Computed values

scalar-relativistic CCSD(T) gives an isolated pair of neutral Li and Ba atoms (lowest electronic state found, relative to the separate atoms) (remark: not checked against measurements) an E<sub>int</sub> at R = 1.5 Å of 9.417 eV, an E<sub>int</sub> at R = 1.6 Å of 6.957 eV, an E<sub>int</sub> at R = 1.8 Å of 4.071 eV, an E<sub>int</sub> at R = 2 Å of 2.681 eV, an E<sub>int</sub> at R = 2.2 Å of 1.735 eV and an E<sub>int</sub> at R = 2.4 Å of 1.138 eV. rev-vdW-DF2 gives atomic Ti adsorbed on Al-terminated Al3Ti(110) (remark: this method missed its lab check) a formation energy relative to Ti(s) of 0.80 eV.